copper dialuminide (CuAl2) (I4/mcm, tetragonal), (310)-oriented surface, outer planes as cut: Al/Al/Al/Al at depths of 0.0/0.1/1.3/1.4 Å, axes: 6.0 × 6.0 × 4.9 Å | rev-vdW-DF2 (remark: not checked against measurements) | γ_surf (at mid-range chemical potentials): 1.26 J m⁻² | γ_surf (Al-poor limit): 1.28 J m⁻² | γ_surf (Al-rich limit): 1.24 J m⁻²
TiSi (Pnma), (001) surface, outer planes as cut: Ti/Si/Si/Ti at depths of 0.0/0.1/1.1/1.2 Å, axes: 6.5 × 3.6 × 5.0 Å | optB88-vdW//rev-vdW-DF2 (remark: not checked against measurements) | γ_surf: 1.97 J m⁻²
vacuum-separated ZrO2 (001) slab containing 6 cation layers and constructed from the monoclinic structure (space group P21/c), 2 F in place of one O, substitution density 2 per 27 Å² on each surface | HSE06 on r²SCAN+rVV10 geometries (remark: not checked against measurements) | γ_surf (mean of both faces, relative to the crystal and free HF and H2O at 0 K): -0.97 J m⁻² | ΔE vs. bulk m-phase (P21/c) and free HF and H2O at 0 K: -271.9 meV per cation | formation energy of the F-substituted slab from the clean slab and HF with loss of H2O, per O replaced by 2 F (negative if favourable): -2.053 eV | unsigned vacuum potential jump ΔV_vac between opposite faces: 0.00 eV | ionisation energy change ΔIE from the bare film (bulk band-edge reference, two-face average): 1.84 eV
freestanding Hf0.5Zr0.5O2 membrane with (111) faces and 4 cation layers, derived from the polar oIII polymorph (Pca2_1), polar c axis, alternating Hf/Zr planes, 1 × (F⁻ added to the positive face, O → F on the negative face) per 45 Å² surface cell | r²SCAN on r²SCAN+rVV10 geometries (remark: not checked against measurements) | γ_surf (mean of both faces, relative to the crystal and free HF and H2O at 0 K): 0.83 J m⁻² | ΔE vs. bulk m-phase (P21/c) and free HF and H2O at 0 K: 348.0 meV per cation | energy of the parent bulk crystal relative to the bulk monoclinic (P21/c) phase: 54.6 meV per cation | ΔE_rxn per surface charge pair for bare slab + HF → modified slab + H2O: -3.148 eV | difference in vacuum energy level, positively poled face minus negatively poled face: 0.38 eV
(0001) intermetallic WAl5 surface (P6_322, hexagonal), outer planes as cut: Al3/Al2W/Al3/Al2W at depths of 0.0/2.2/4.4/6.6 Å | optB88-vdW//rev-vdW-DF2 (remark: not checked against measurements) | γ_surf (at mid-range chemical potentials): 1.23 J m⁻²
Al3Ti (I4/mmm), (001) surface, outer planes as cut: Al2/AlTi/Al2/AlTi at depths of 0.0/2.2/4.3/6.5 Å, axes: 3.8 × 3.8 × 8.6 Å | rev-vdW-DF2 (remark: not checked against measurements) | γ_surf (at mid-range chemical potentials): 1.50 J m⁻² | γ_surf (Al-poor limit): 1.66 J m⁻² | γ_surf (Al-rich limit): 1.34 J m⁻²
rhodium silicide (RhSi) (Pnma, orthorhombic), (101)-oriented surface, outer planes as cut: Rh2/Rh2/Si/Si at depths of 0.0/1.7/1.9/2.4 Å, axes: 5.6 × 3.1 × 6.4 Å | rev-vdW-DF2 (remark: not checked against measurements) | γ_surf (at mid-range chemical potentials): 4.11 J m⁻² | γ_surf (Si-poor limit): 3.49 J m⁻² | γ_surf (Si-rich limit): 4.72 J m⁻²
zirconium disilicide (ZrSi2) (Cmcm, orthorhombic), (130)-oriented surface, outer planes as cut: Si/Zr/Si/Si at depths of 0.0/0.2/0.3/1.2 Å, axes: 3.7 × 14.8 × 3.7 Å | RPBE//rev-vdW-DF2 (remark: not checked against measurements) | γ_surf: 1.35 J m⁻²
dinickel silicide (Ni2Si) (Pnma, orthorhombic), (102)-oriented surface, outer planes as cut: Si/Ni/Ni/Ni2 at depths of 0.0/0.2/0.7/1.1 Å, axes: 5.0 × 3.7 × 7.0 Å | RPBE//rev-vdW-DF2 (remark: not checked against measurements) | γ_surf (at mid-range chemical potentials): 2.02 J m⁻²
freestanding (111)-oriented cubic fluorite CeO2 (Fm-3m) film 8 cation layers thick, nothing adsorbed on either face | LDA on r²SCAN+rVV10 geometries (remark: not checked against measurements) | γ_surf (mean of both faces): 1.02 J m⁻² | energy relative to the bulk cubic (fluorite, Fm-3m) phase: 203.3 meV per cation | unsigned vacuum potential jump ΔV_vac between opposite faces: 0.00 eV
niobium trialuminide (NbAl3) (I4/mmm, tetragonal), (213)-oriented surface, outer planes as cut: Al/Al/Al/Nb at depths of 0.0/0.4/0.7/1.1 Å, axes: 3.8 × 3.8 × 8.6 Å | r²SCAN+rVV10//rev-vdW-DF2 (remark: not checked against measurements) | γ_surf (at mid-range chemical potentials): 2.22 J m⁻²
iridium monosilicide (IrSi) (Pnma, orthorhombic), (102)-oriented surface, outer planes as cut: Ir/Ir/Si/Ir at depths of 0.0/0.5/1.1/1.4 Å, axes: 5.6 × 3.3 × 6.3 Å | rev-vdW-DF2 (remark: not checked against measurements) | γ_surf (at mid-range chemical potentials): 2.55 J m⁻² | γ_surf (Si-poor limit): 2.41 J m⁻² | γ_surf (Si-rich limit): 2.70 J m⁻²
substrate-free ultrathin film of anatase-type TiO2 (parent space group I41/amd, (112) orientation, 6 cation layers), 1 H2O adsorbed on each surface per 29 Å² cell | r²SCAN on r²SCAN+rVV10 geometries (remark: the same calculation in r2SCAN+rVV10 missed its lab check) | γ_surf (mean of both faces, relative to the crystal and free H2O at 0 K): 0.31 J m⁻² | mean H2O uptake energy per molecule, relative to the adsorbate-free film (negative if downhill): -1.240 eV
freestanding HfO2 membrane with (011) faces and 8 cation layers, derived from the polar oIII polymorph (Pca2_1), polarization axis c, +3% applied biaxial strain, 1 OH⁻ bound to the positively poled surface and as many H⁺ to the negatively poled one per 39 Å² cell | PBEsol on r²SCAN+rVV10 geometries (remark: not checked against measurements) | γ_surf (mean of both faces, relative to the equally strained crystal and free H2O at 0 K): 1.17 J m⁻² | energy relative to the bulk monoclinic (P21/c) phase without strain and free H2O at 0 K: 485.7 meV per cation | E_rel of the parent bulk at equal strain (ref. unstrained bulk m-phase, P21/c): 124.7 meV per cation
ruthenium (Ru) (P6_3/mmc, hexagonal), (11-28)-oriented surface, non-reconstructed, misoriented from the (0001) plane | RPBE on rescaled PBEsol geometries (remark: not checked against measurements) | γ_surf: 2.82 J m⁻²
titanium nitride (TiN) (Fm-3m, cubic), (335)-oriented surface, unreconstructed vicinal with (111) terraces ending in N, next-to-lowest-energy edge termination in PBEsol with chemical potentials halfway between their limits, least coordinated site 3-coordinate Ti, 1.3 N missing per repeat compared with bulk and terraces | PBEsol (remark: not checked against measurements) | γ_surf (chemical potentials midway between the pure elements' limits): 3.28 J m⁻²